{"formula": "C3H9In", "sg": "R-3", "xc": "r2SCAN+rVV10", "E_hull [meV/atom]": 160, "cohesive energy Ec [eV/atom]": 3.66, "density [g/cc]": 1.85}
{"formula": "tetragonal Al2Cu4MgSc", "sg": "P4/mmm, tetragonal", "xc": "r2SCAN", "3d-projected electron count per Sc site in the occupied bands": 2.1, "occupied Sc 3d band centre relative to EF [eV]": -2.34, "3d-projected electron count per Cu site in the occupied bands": 9.7, "occupied Cu 3d band centre relative to EF [eV]": -3.58, "3p-projected electron count per Al site in the occupied bands": 3.1, "occupied Al 3p band centre relative to EF [eV]": -3.17}
{"formula": "HfZrIr", "sg": "Pnma", "xc": "r2SCAN", "maximum ρλ over the transport axes [×10⁻¹⁶ Ω m²]": 23.5}
{"formula": "trigonal I8Mn2PbRb", "sg": "P-3, trigonal", "xc": "r2SCAN", "site-averaged Mn spin moment (incl. induced contributions) [μB]": 4.5}
{"formula": "hexagonal Gd7Rh3", "sg": "P63mc, hexagonal", "xc": "r2SCAN", "magnetic moment [μB per atom]": 5.4}
{"formula": "BiCoSeO6", "sg": "P-31c", "xc": "HSE06", "calculated minimum direct band gap [eV]": 3.21, "calculated electronic band gap Eg with SOC included [eV]": 2.80, "calculated min. direct gap (incl. SOC) [eV]": 2.97}
{"formula": "trigonal Ge2O8PaRb3", "sg": "P-3m1, trigonal", "xc": "r2SCAN", "4s-projected electron count per Ge site in the occupied bands": 0.6, "centre of gravity of the occupied Ge 4s states with respect to the top of the valence band [eV]": -7.92, "4p-projected electron count per Ge site in the occupied bands": 1.0, "centre of gravity of the occupied Ge 4p states with respect to the top of the valence band [eV]": -3.73, "2p-projected electron count per O site in the occupied bands": 4.9, "centre of gravity of the occupied O 2p states with respect to the top of the valence band [eV]": -2.18}
{"formula": "tetragonal Co2InSc3", "sg": "P4/mmm, tetragonal", "xc": "r2SCAN", "absorptive part of the interband relative permittivity at 0.5 eV": 33, "absorptive part of the interband relative permittivity at 0.75 eV": 26, "absorptive part of the interband relative permittivity at 1 eV": 20, "absorptive part of the interband relative permittivity at 1.25 eV": 13, "absorptive part of the interband relative permittivity at 1.5 eV": 14, "absorptive part of the interband relative permittivity at 2 eV": 17}